DFT results

| compound | space group | system | functional | result |
|---|---|---|---|---|
| TlCd2O2(BO3) | Pbam | - | DFT (r2SCAN) | incompressibility 132 GPa |
| ZnAlSbTe | R3m | H at an interstitial site | the study of a defect (r2SCAN+rVV10, against HSE06's band edges) | defect formation energy for a midgap Fermi level, minimized over the allowed atomic chemical potentials 1.73 eV |